crystal	symmetry	case	theory	result	experiment
rhombohedral indium sulfide	R-3c	-	DD-RSH-CAM with spin-orbit coupling	theoretical energy by which the lowest direct gap exceeds the band gap with the DD-RSH-CAM functional 0.21 eV	-
monoclinic NaTmW<sub>2</sub>O<sub>8</sub>	P2/c	-	r2SCAN meta-GGA	atomic volume 12 Å^3/atom	-
CaCuSn3	I4mm	-	r2SCAN meta-GGA	formation energy from the elements -0.2 eV per atom	-
Ta5W4	I4/mmm	(310) surface	r2SCAN meta-GGA	work function 4.0 eV	-
(201) monoclinic KPb<sub>4</sub>Se<sub>5</sub> surface	C2/m	-	r2SCAN+rVV10	E<sub>surf</sub> 0.4 J/m²	-
trigonal Ca<sub>2</sub>Mg(CO<sub>3</sub>)<sub>3</sub>	P-3c1	-	r2SCAN+rVV10	formation energy from the elements -2.4 eV per atom	-
orthorhombic Y<sub>6</sub>Co<sub>2</sub>Ga	Immm	-	r2SCAN meta-GGA	atomic volume 25 Å^3/atom	-
TiBe12	I4/mmm	-	r2SCAN meta-GGA	bulk modulus B 129 GPa	bulk modulus 123 GPa
orthorhombic germanium monosulfide	Cmcm	-	HSE06 hybrid DFT	theoretical bandgap energy 0.6 eV	GeS (Pnma): band gap 1.8 eV (300 K)
(021) orthorhombic HfAu<sub>3</sub> surface	Pmmn	-	RPBE	ΔE_O (RPBE) -0.69 eV; ΔE<sub>ads</sub>(OH) at the RPBE level -1.58 eV; energy of adsorption of O minus that of OH using the Hammer–Hansen–Nørskov revised PBE (RPBE) functional 0.89 eV	-
half-Heusler MgCuBi	-	-	DFT (PBEsol)	magnetic moment 0.0 Bohr magnetons per atom	-
monoclinic palladium sulfite	P2<sub>1</sub>/m	-	r2SCAN+rVV10	ionisation energy of a hydrogen-like donor 285.3 meV; effective donor Bohr radius a<sub>D</sub> 3.82 Å; effective static dielectric constant seen by a point charge 6.6	-
Ag2MgSiSe4	I-4	-	HSE06 hybrid DFT	magnetic moment 0.0 Bohr magnetons per atom	-
tetragonal MgZrN<sub>2</sub>	I4<sub>1</sub>/amd	-	HSE06 hybrid DFT	theoretical bandgap energy 1.6 eV	-
tetragonal Y<sub>5</sub>Cu<sub>2</sub>Bi	I4/mcm	-	r2SCAN meta-GGA	bulk modulus B 61 GPa	-
monoclinic LiBaBS<sub>3</sub>	P2<sub>1</sub>/c	-	HSE06 hybrid DFT	theoretical smallest valence-to-conduction band separation at the same k-point 3.09 eV; theoretical E<sub>gap</sub> with SO coupling 3.09 eV	-